First-principles data

RPBE on r²SCAN+rVV10 geometries run on one Cs atom on free-standing monolayer 1H-MoSe2 with O in place of one Se of the upper face (remark: not checked against measurements) finished: energy barrier for penetration through the sheet from above, measured from the landing site = 10.40 eV, out-of-plane diffusion barrier across the sheet from the bottom side, from the landing site = 9.98 eV
HSE06+rVV10 on r²SCAN+rVV10 geometries run on single Co atom on S-deficient freestanding monolayer 1T-PtS2, with a closest pair of S atoms removed from the top and bottom surfaces (remark: not checked against measurements; the empty opening is metastable; assumes that the spin changes freely; leaving the opening costs more) finished: barrier to cross the sheet from its landing position = 0.45 eV
r²SCAN+rVV10 run on single V atom on free-standing graphene with a six-atom vacancy (one ring removed) whose 6 edge atoms are each terminated by one F (remark: not checked against measurements; a trap on the path costs more to leave; leaving the opening costs more) finished: barrier to cross the sheet from its landing position = 0.31 eV
RPBE on r²SCAN+rVV10 geometries run on one Mn adatom on freestanding monolayer h-BN with a single V_B, in-plane lattice expanded by 4% biaxially (remark: not checked against measurements; leaving the opening costs more) finished: barrier to cross the sheet from its landing position = 0.30 eV
RPBE-D3(0) on r²SCAN+rVV10 geometries run on one Cl atom on suspended 1H-WS2 monolayer with a closest-spaced top–bottom pair of S vacancies (remark: r2SCAN+rVV10 missed the one such barrier measured; bonds of the sheet break open; the atom probably desorbs more easily than it passes; partly strain, at r2SCAN+rVV10's lattice constant) finished: Ea for sheet penetration from the landing site = 3.96 eV
rev-vdW-DF2 on r²SCAN+rVV10 geometries run on one Ti atom on free-standing pristine monolayer h-BN, at 6% biaxial tension (remark: not checked against measurements; assumes that the spin changes freely) finished: barrier to cross the sheet from its landing position = 2.94 eV
r²SCAN+rVV10 run on Nb single atom on pristine 1T-phase PtS2 monolayer, free-standing (remark: not checked against measurements; a trap on the path costs more to leave) finished: barrier to cross the sheet from its landing position = 2.02 eV
HSE06+rVV10 on r²SCAN+rVV10 geometries run on Sr adatom on free-standing 1L 1H-WS2 with one top-face S atom exchanged for O (remark: not checked against measurements; assumes that the spin changes freely) finished: energy barrier for penetration through the sheet from above, measured from the landing site = 9.07 eV, out-of-plane diffusion barrier across the sheet from the bottom side, from the landing site = 8.31 eV
rev-vdW-DF2 on r²SCAN+rVV10 geometries run on Ca adatom on free-standing 1L 1H-WSe2 with a WSe6 nanopore (one W and all six Se bonded to it absent) (remark: not checked against measurements; the empty opening is metastable; leaving the opening costs more) finished: barrier to cross the sheet from its landing position = 0.01 eV
r²SCAN+rVV10 run on one Ga atom on free-standing monolayer 1T-HfSe2 with two Se vacancies, one in each face and as close as they can be (remark: not checked against measurements; may not be converged; the empty opening is metastable; assumes that the spin changes freely; leaving the opening costs more) finished: barrier to cross the sheet from its landing position = 0.14 eV
HSE06+rVV10 on r²SCAN+rVV10 geometries run on single Nb atom on freestanding 1H-MoTe2 monolayer with one Te vacancy in the top Te layer (remark: not checked against measurements; the top is a crossing of two electronic states; from below, a trap on the path costs more to leave; assumes that the spin changes freely; leaving the opening costs more) finished: energy barrier for penetration through the sheet from above, measured from the landing site = 3.34 eV
HSE06-D3(BJ) on r²SCAN+rVV10 geometries run on one N guest atom on free-standing monolayer 1H-MoS2 in which one S of the top face is swapped for O (remark: r2SCAN+rVV10 missed the one such barrier measured; the atom probably desorbs more easily than it passes; partly strain, at r2SCAN+rVV10's lattice constant) finished: penetration barrier from the landing site, approaching from above = 1.45 eV, penetration barrier from the lower side, relative to the initially adsorbed state = 1.43 eV, barrier to pass through the sheet from its deepest site = 1.58 eV